Computed values

Calculations on Cl at the Σ17 (410)[001] symmetric tilt grain boundary in fcc Cu (sitting substitutionally on Cu positions, solute excess counted as 3.79 solute atoms per nm²) with r²SCAN (remark: the solute changed the boundary's structure) yield a shortest chlorine-copper distance of 2.33 Å, a Bader charge on the chlorine solute of -0.60 e and an expansion normal to the boundary relative to the clean boundary of 0.34 Å.